First-principles data

When Hf4CN3 in R-3m, no. 166 is calculated with PBEsol, the resistivity ρ at 300 K is 12.9 μΩ cm. We ran r2SCAN on Ti3AlC2 in P63/mmc and found that its resistivity ρ at 300 K is 16.9 μΩ cm. Experimentally, it has a resistivity of 34.5 μΩ cm (ceramic). We ran PBEsol on PdIn in Pm-3m and found that its resistivity ρ at 300 K is 11.8 μΩ cm. When La3Pd4Ge4 in Immm, no. 71 is calculated with PBEsol, the resistivity ρ at 300 K is 86.4 μΩ cm.